Calculated properties

Compound	System	Theory	Remark	E_em for electron capture at q = +3 (vertical, if radiative) [eV]	Vertical excitation energy from the defect level to the CBM, initial charge state +2 [eV]
baddeleyite-type HfO2	As(O) defect, O site, CN = 4 (Hf), d_avg = 2.20 Å, M = 0 μB (q = +3), 1 μB (q = +2), metastable at q = +2	DD-r2SCAN	it has rearranged away from the named sites; one charge is never the lowest (negative U); such values missed their lab check	0.78	4.43